[binary-encounter-Bethe (BEB) theory on G0W0 levels//ωB97X-D3(BJ)] gaseous ScBr3, name: scandium tribromide (remark: not checked against measurements): total cross section for ionization by electron impact at 12 eV = 0.590 Å², total cross section for ionization by electron impact at 15 eV = 3.76 Å², total cross section for ionization by electron impact at 20 eV = 8.03 Å², total cross section for ionization by electron impact at 30 eV = 12.9 Å², total cross section for ionization by electron impact at 50 eV = 16.0 Å², total cross section for ionization by electron impact at 70 eV = 16.1 Å²
[binary-encounter-Bethe (BEB) theory on G0W0 levels//ωB97X-D3(BJ)] gaseous NbEtF4, name: ethyltetrafluoroniobium (remark: not checked against measurements): total cross section for ionization by electron impact at 12 eV = 0.100 Å², total cross section for ionization by electron impact at 15 eV = 0.555 Å², total cross section for ionization by electron impact at 20 eV = 3.11 Å², total cross section for ionization by electron impact at 30 eV = 7.63 Å², total cross section for ionization by electron impact at 50 eV = 12.1 Å², total cross section for ionization by electron impact at 70 eV = 13.7 Å²
[binary-encounter-Bethe (BEB) theory on G0W0 levels//ωB97X-D3(BJ)] gaseous CoHCl, name: chlorohydridocobalt (remark: not checked against measurements): total cross section for ionization by electron impact at 12 eV = 0.177 Å², total cross section for ionization by electron impact at 15 eV = 1.18 Å², total cross section for ionization by electron impact at 20 eV = 2.84 Å², total cross section for ionization by electron impact at 30 eV = 5.01 Å², total cross section for ionization by electron impact at 50 eV = 6.78 Å², total cross section for ionization by electron impact at 70 eV = 7.21 Å²
[binary-encounter-Bethe (BEB) theory on G0W0 levels//ωB97X-D3(BJ)] gaseous V(NtBu)H3, name: (tert-butylimido)trihydridovanadium (remark: not checked against measurements): total cross section for ionization by electron impact at 12 eV = 0.579 Å², total cross section for ionization by electron impact at 15 eV = 2.62 Å², total cross section for ionization by electron impact at 20 eV = 6.93 Å², total cross section for ionization by electron impact at 30 eV = 12.9 Å², total cross section for ionization by electron impact at 50 eV = 17.7 Å², total cross section for ionization by electron impact at 70 eV = 18.8 Å²
[binary-encounter-Bethe (BEB) theory on G0W0 levels//ωB97X-D3(BJ)] gaseous GeEt3Cl, name: chlorotriethylgermane (remark: not checked against measurements): total cross section for ionization by electron impact at 12 eV = 0.711 Å², total cross section for ionization by electron impact at 15 eV = 3.45 Å², total cross section for ionization by electron impact at 20 eV = 9.50 Å², total cross section for ionization by electron impact at 30 eV = 18.0 Å², total cross section for ionization by electron impact at 50 eV = 24.4 Å², total cross section for ionization by electron impact at 70 eV = 25.4 Å²
[binary-encounter-Bethe (BEB) theory on G0W0 levels//ωB97X-D3(BJ)] gaseous Si2H6, name: disilane (remark: not checked against measurements): total cross section for ionization by electron impact at 12 eV = 0.194 Å², total cross section for ionization by electron impact at 15 eV = 1.61 Å², total cross section for ionization by electron impact at 20 eV = 4.20 Å², total cross section for ionization by electron impact at 30 eV = 7.52 Å², total cross section for ionization by electron impact at 50 eV = 9.38 Å², total cross section for ionization by electron impact at 70 eV = 9.35 Å²
[binary-encounter-Bethe (BEB) theory on G0W0 levels//ωB97X-D3(BJ)] gaseous TiF4(NMe3), name: tetrafluoro(trimethylamine)titanium (remark: not checked against measurements): total cross section for ionization by electron impact at 12 eV = 0.0790 Å², total cross section for ionization by electron impact at 15 eV = 0.598 Å², total cross section for ionization by electron impact at 20 eV = 3.96 Å², total cross section for ionization by electron impact at 30 eV = 9.84 Å², total cross section for ionization by electron impact at 50 eV = 15.7 Å², total cross section for ionization by electron impact at 70 eV = 17.8 Å²
[binary-encounter-Bethe (BEB) theory on G0W0 levels//ωB97X-D3(BJ)] gaseous HCOCl, name: formyl chloride (remark: not checked against measurements): total cross section for ionization by electron impact at 12 eV = 0.0119 Å², total cross section for ionization by electron impact at 15 eV = 0.613 Å², total cross section for ionization by electron impact at 20 eV = 1.94 Å², total cross section for ionization by electron impact at 30 eV = 4.14 Å², total cross section for ionization by electron impact at 50 eV = 6.14 Å², total cross section for ionization by electron impact at 70 eV = 6.68 Å²
[binary-encounter-Bethe (BEB) theory on G0W0 levels//ωB97X-D3(BJ)] gaseous LuCl3, name: lutetium trichloride (remark: not checked against measurements): total cross section for ionization by electron impact at 12 eV = 0.0254 Å², total cross section for ionization by electron impact at 15 eV = 2.08 Å², total cross section for ionization by electron impact at 20 eV = 5.50 Å², total cross section for ionization by electron impact at 30 eV = 9.89 Å², total cross section for ionization by electron impact at 50 eV = 13.4 Å², total cross section for ionization by electron impact at 70 eV = 14.1 Å²